Computed values

formula  symmetry  system  theory  result
W2SSe3  P3m1  -  PBE+D3(BJ)  formation energy from the elements -0.6 eV per atom
Zr2S3Se  -  sheet  GFN1-xTB (tight binding)  calculated direct gap Eg,dir 0.820 eV
Cd4SnSeTe4  R3m  -  PBEsol  density ρ 7.164 g cm⁻³; mean nearest-neighbor separation 2.964 Å; lattice parameter along the a axis 4.242 Å; c-axis lattice parameter 51.67 Å; ⟨d⟩ from the Cd site to its 6 NNs 2.987 Å
ScIn2Al3N6  P31m  -  PBEsol  V/N 13 Å3/atom